Simulation summary

According to DFT-r2SCAN, CrAu5 [C2/m] has a d ln μ/d ln V of the magnetic moment μ of 0.27 and a B of 144 GPa. According to DFT-r2SCAN, Mn3GaC [Pm-3m] has a d ln μ/d ln V of the magnetic moment μ of 0.86 and a B of 115 GPa. According to DFT-r2SCAN, Y3Mg2C [Cmmm] has a d ln μ/d ln V of the magnetic moment μ of 1.50 and a B of 47.5 GPa. At the DFT-r2SCAN level, La2NiIr4As3 [P-4m2] shows a d ln μ/d ln V of the magnetic moment μ of 2.55 and a B of 171 GPa. According to r2SCAN+rVV10, Ba8NSe3S3 [R-3m] has a d ln μ/d ln V of the magnetic moment μ of 0.45 and a B of 40.0 GPa. At the DFT-r2SCAN level, Sr2ZnPtO6 [I4/m] shows a d ln μ/d ln V of the magnetic moment μ of 0.04 and a B of 146 GPa. At the DFT-r2SCAN level, Mn3Sn2 [Pnma] shows a d ln μ/d ln V of the magnetic moment μ of 0.67 and a B of 66.6 GPa. At the DFT-r2SCAN level, Cu3Nb(PO4)4 [Pm] shows a d ln μ/d ln V of the magnetic moment μ of 0.04 and a B of 47.2 GPa.